Calculated properties

With rigid-ion Morse (force field), we obtain for TiSiO4 in No. 14 a volume of 9.4 Å³/atom. With HSE, we obtain for Al substituting for Cd (next to 4 Te) in Cd4ZnSeTe4 in I-4m2 (1 in 20) (remark: doubtful: it includes the strain energy of another functional's geometry) a substitution energy of 1.13 eV. Calculations on a (1 1 0) slab of IrCoCuAl in No. 216 (t_film = 6.2 Å) with GGA-PBEsol yield a calculated band gap of 0.00 eV. Calculations on K2CuIrH6 in No. 164 with HSEsol yield a calculated band gap of 3.15 eV. With r²SCAN+SOC, we obtain for Zr3Ti2TaN6 in No. 12 a density of states within about 0.4 eV of the Fermi level of 0.387 states/eV per atom. Calculations on Cs3IrH6 in No. 225 with r²SCAN+D3(BJ)+SOC yield a formation energy of -0.46 eV/atom. Calculations on a thin film exposing the (0001) face of BaMo3Te3 (~11 Å thick, outermost Ba replaced by Tl) with GGA-PBEsol yield a mean distance to the nearest neighbour of 2.787 Å, a height between the outermost atoms of 9.346 Å and a distance from a replaced site to the nearest atom of the rest of the film of 3.465 Å. Calculations on the (10-10) surface of Mg3Y3IrZn2 in P-62m (6.2 Å film) with HSE yield a calculated band gap of 0.00 eV. Calculations on CaTe3O8 in C2/c with r²SCAN+D3(BJ)-ATM yield a formation energy of -1.58 eV/atom. Calculations on a neutral tellurium vacancy defect (site 5 of 7) in W2Mo2STe7 in No. 156 (supercell size: 36 atoms) with r²SCAN yield a net spin moment of the cell of 2.019 μB and a largest spin moment on one atom of 0.648 μB. Calculations on a (0 1 0) slab of InBi in No. 59 (t_film = 11.3 Å) with vdW-DF-cx yield a work function of 4.16 eV. Calculations on Ir substituting for Pt in PtTe in R-3m (1 in 14) with HSE yield a density of states within about 0.4 eV of the Fermi level of 0.386 states/eV per atom. With BEEF-vdW, we obtain for a (1 1 0) slab of Ca4In2O in No. 141 (t_film = 8.6 Å) a density of states within about 0.2 eV of the Fermi level of 0.514 states/eV per atom. With rev-vdW-DF2, we obtain for a neutral Li interstitial in ZrSnPt2S8 in P3m1 (36-atom cell, from the pure elements) a formation energy of -1.77 eV. Calculations on a neutral Pt-on-Ir antisite (next to 10 Ir and 2 Pt) in Ir7Pt in Fm-3m (32-atom cell, Pt-rich) with r²SCAN yield a formation energy of 0.13 eV. Calculations on a neutral native selenium interstitial in KCr5Se8 in No. 12 (28-atom cell, chemical potentials of the pure elements) with r²SCAN+rVV10 (remark: doubtful: it includes the strain energy of another functional's geometry) yield a formation energy of 1.79 eV. Calculations on Ag5Cu in No. 164 with LDA (VWN) yield a density of states within about 0.2 eV of the Fermi level of 0.275 states/eV per atom. With GGA-PBEsol, we obtain for a (1 0 0) slab of Ti3AuAl2 in No. 65 (t_film = 3.9 Å) a surface energy of 1.94 J/m2. Calculations on Li2PtO3 in C2/m with GGA-PBEsol yield a formation energy of -1.40 eV/atom. With HISS, we obtain for the (11-20) surface of NiAgCu2 in R3m (5.3 Å film) (remark: doubtful) a spin polarisation near the Fermi level of -1.42 %. With GGA-PBEsol, we obtain for a (0 0 1) slab of ReO3-type CaZrF6 (t_film = 4.3 Å) an electron affinity of 2.71 eV. With GGA-PBEsol, we obtain for a (0 0 1) slab of Sc3SiSe in No. 11 (t_film = 15.1 Å) a calculated band gap of 0.00 eV. With HSE, we obtain for LaCo2SiP in No. 107 a calculated band gap of 0.00 eV. With GGA-PBEsol, we obtain for a lithium-on-cobalt substitution in L21 Co2FeAl (1/16 substitution) a density of states within about 0.4 eV of the Fermi level of 0.471 states/eV per atom, a spin polarisation near the Fermi level of -10.27 %, a net spin moment of the cell of 37.7 μB and a largest spin moment on one atom of 2.681 μB.